Computed values

crystal, symmetry, system, theory, remark, result
TiN, No. 225, "one Ar atom captured by the N monovacancy, Ar adjacent to 6 Ti and 12 N", r²SCAN+rVV10 on rescaled r²SCAN geometries, "not checked against measurements; the small cell strains the interstitial, raising its energy", "binding energy of interstitial Ar to the vacancy (positive if they attract, without zero-point energy) 6.75 eV; binding energy of interstitial Ar to the vacancy (positive if they attract, with zero-point energy from r2SCAN) 6.75 eV"
Al3Sc, No. 221, "one Ar atom captured by the Sc monovacancy, nearest neighbors of Ar: 12 Al", r2SCAN, "not checked against measurements; the small cell strains the interstitial, raising its energy", "binding energy of interstitial Ar to the vacancy (positive if they attract, without zero-point energy) 3.92 eV; binding energy of interstitial Ar to the vacancy (positive if they attract, with zero-point energy) 3.90 eV"
NiAl, No. 221, "one Ar atom captured by the Ni monovacancy, Ar adjacent to 8 Al and 6 Ni", RPBE on rescaled r²SCAN geometries, "not checked against measurements; the small cell strains the interstitial, raising its energy", "binding energy of interstitial Ar to the vacancy (positive if they attract, without zero-point energy) 4.15 eV; binding energy of interstitial Ar to the vacancy (positive if they attract, with zero-point energy from r2SCAN) 4.16 eV"